Calculated properties

Within r2SCAN+rVV10 with HSE06 band edges, tetragonal BaTe2(112) covered by yellow TlI(010) (remark: this method missed its lab check) is found to have a conduction band discontinuity ΔEc (positive if higher in TlI) of -0.10 eV. the SnS2/Bi2Te2Se vdW heterojunction was studied in r2SCAN+rVV10 with HSE06 band edges (remark: this method failed a lab check: barrier for holes), where its valence band discontinuity ΔEv (positive if higher in Bi2Te2Se) equals 1.690 eV. Within r2SCAN + spin-orbit coupling, ZrNiRhPt [#47] is found to have a mL(Rh) with spins along the a direction of 0.007 Bohr magnetons. Within r2SCAN+rVV10, C12H10CoN4O6V2 [#2] is found to have an average Bader volume per Co atom of 10.4 Å3, an average Bader volume per V atom of 7.7 Å3, an average Bader volume per C atom of 9.9 Å3, an average Bader volume per O atom of 17.1 Å3, an average Bader volume per N atom of 11.9 Å3 and an average Bader volume per H atom of 5.8 Å3. Within DFT (r2SCAN), Sc2CoAuC [#123] is found to have an EFG Vzz (Au) of -1.69 ×10²¹ V/m², a ηQ(Au) of 0.00, a size of the Au NMR quadrupolar coupling CQ of 22.4 MHz and an Au NQR frequency ν_NQR (highest line) of 11.2 MHz. Within DFT (r2SCAN), AgScP2O7 [C2] (at 300 K) is found to have a phonon frequency below which 50% of the heat is carried of 116 cm^-1 and a phonon frequency below which 90% of the heat is carried of 387 cm^-1. Within r2SCAN+rVV10, the Pd(111)–ζ-Fe2N-type Mo2C(101) interface is found to have an interface separation energy of 3.71 J m-2, a min(W_sep, 2γ_metal) of 3.58 J m-2 and a Young's contact angle of 0 °. Electrons as charge carriers in LaSnF7 [#14] was studied in r2SCAN + spin-orbit coupling, where its thermopower at 600 K for a doping level of 1e+21 cm⁻³ equals -32 uV/K. CaCuMg6O8 [#123] was studied in DFT (r2SCAN), where its TC equals 102 K, its quadratic spin-wave dispersion coefficient equals 87 meV Å² and its A_exch equals 0.22 pJ/m. Within DFT (r2SCAN), Cu2GeS3 [Imm2] is found to have a one-dimensional r.m.s. amplitude of vibration of copper atoms at 298 K of 0.118 Å, a one-dimensional r.m.s. amplitude of vibration of germanium atoms at 298 K of 0.086 Å and a one-dimensional r.m.s. amplitude of vibration of sulfur atoms at 298 K of 0.091 Å. FeNi9Ga2 [P4/mmm] was studied in r2SCAN + spin-orbit coupling, where its magnetocrystalline anisotropy coefficient equals -0.19 MJ/m³ and its MAE equals -0.026 meV per magnetic atom. Within r2SCAN + spin-orbit coupling, Ba3MnS5 [#140] is found to have a mL(Mn) with spins along the c direction of 0.009 Bohr magnetons and a mL(Mn) with spins along the a direction of -0.002 Bohr magnetons.